Simulation summary

Q: What does r²SCAN+rVV10 give for tricarbonyl(1,3-cyclohexadiene)ruthenium adsorbed on pristine Co(0001) (in-plane cell area 0.84 nm²)?
A: The d_min(C_molecule–Co_surface) is 1.85 Å, the d_min(Ru_molecule–Co_surface) is 2.57 Å, the d_min(O_molecule–Co_surface) is 2.15 Å, the percentage elongation of the most stretched Ru-C bond of the adsorbate is 13 % and the net Bader charge of the adsorbed molecule is -1.62 e.